Computed values

When the reaction Si-O + H2 → Si-H + H-O of one molecule with one Si-O bond in densified amorphous SiO2 (at one 1.61 Å bond picked as typical, with the attacked Si bonded to 4 O, and the leaving O to 2 Si at an angle of 142° to the bond) is calculated with PBE0-D3(BJ) on r²SCAN+rVV10 geometries (remark: the glass is a bond-switching model), the computed gamma-point energy gap of the simulation cell before exposure to the molecule is 8.34 eV, the computed reactant-state energy gap of the cell at the Gamma point (molecule alongside) is 8.39 eV, the computed Eg (Γ point, TS) is 7.21 eV and the computed Γ-point band gap of the product supercell is 8.14 eV.
We ran r²SCAN+rVV10 on the reaction Si-O + H2S → Si-SH + H-O of one molecule with one Si-O bond in a-SiO2 with OH:Si = 1:6 (Si36O75H6 cell) (single site chosen for a low-energy product: bond length 1.61 Å, Si under attack with 4 O neighbors, departing O with 2 Si neighbors and a bond angle of 141°) (remark: the glass is a bond-switching model) and found that its computed gamma-point energy gap of the simulation cell before exposure to the molecule is 6.12 eV, its computed reactant-state energy gap of the cell at the Gamma point (molecule alongside) is 4.24 eV, its computed Eg (Γ point, TS) is 5.40 eV and its computed Γ-point band gap of the product supercell is 4.79 eV.
When the reaction Hf-O + NH3 → Hf-NH2 + H-O of one molecule with one Hf-O bond in vitreous HfAl2O5 (for one 3.89 Å bond chosen for a low-energy transition state, attacked Hf bonded to 6 O, leaving O bonded to 1 Al and 2 Hf at 64°, 67° and 134° to that bond) is calculated with PBE0-D3(BJ) on r²SCAN+rVV10 geometries (remark: a learned potential made the glass), the computed gamma-point energy gap of the simulation cell before exposure to the molecule is 6.34 eV and the computed reactant-state energy gap of the cell at the Gamma point (molecule alongside) is 6.55 eV.
When the reaction Al-O + H2 → Al-H + H-O of one molecule with one Al-O bond in amorphous Al3O3N (at one 1.84 Å bond picked as typical, with the attacked Al bonded to 3 O and 1 N, and the leaving O to 3 Al at angles of 112° and 141° to the bond) is calculated with PBE0-D3(BJ) on r²SCAN+rVV10 geometries (remark: a learned potential made the glass; the molecule falls apart with no barrier), the computed Γ-point band gap of the product supercell is 5.53 eV.